compound & symmetry & case & method & remark & work function [eV] \\
\hline
Mg-Zr-Co compound MgZr3Co2 & P4/mmm, No. 123 & (101) surface, 5.9 Å slab & DFT-HSE06 & doubtful & 3.67 \\
Mg-Au-Ag compound Mg3AuAg2 & P4/mmm, No. 123 & (110) surface, 9.3 Å slab & DFT-r2SCAN & - & 4.05 \\
TaHfSSe3 & Pm, No. 6 & 2D form, 2-layer slab & r2SCAN+D3(BJ) & doubtful & 5.02 \\
Ca-Rh-Zn compound Ca2RhZn3 & - & film with its surfaces parallel to the (10-10) planes, ~9 Å thick, indexed on the ordered crystal's axes & DFT-r2SCAN & - & 2.60 \\
Pd-Ni-Zn compound PdNi2Zn3 & P4/mmm, No. 123 & (110) surface, 3.9 Å slab & GAM & - & 4.27 \\
Pt-Pd compound Pt2Pd7 & P-62m, No. 189 & (10-10) surface, 19.7 Å slab & mTASK & - & 4.94 \\
TiHf3S3Se5 & - & Sb substitutional on Se (site 1 of 5) in a sheet, 1/15 substitution & vdW-DF-cx & doubtful & 5.63 \\
cobalt aluminum germanide Co6Al5Ge & Cmmm, No. 65 & (010) surface, 6.0 Å slab & BEEF-vdW & - & 5.03 \\